Computed values

Q: What does PBE+D3(BJ) give for monoclinic S5Se2Sn4Te (No. 6)?
A: The volume per atom is 24.5 Å3/atom.